formula  space group  theory  result
Ta3CN2  P63/mmc  MACE-MPA-0 (machine-learned potential)  energy relative to the P-3m1 order -19.20 meV/atom
cesium strontium iodide (CsSrI3)  Cm  rSCAN  calculated band gap 4.31 eV
AlIn3P3As  Cm  HSE06@PBE  calculated band gap 1.69 eV
Zn3HgS2Se2  Cm  r²SCAN  electron effective mass 0.12 m_e